Calculated properties

1. Zr4Ti2NbBi (Amm2): HSE06 calculated energy band gap 0.00 eV
2. Co2Ni3Pd3 (P2/m), +2% uniaxial strain along [010], other dimensions held: r2SCAN magnetic moment per atom 0.89 μ_B/atom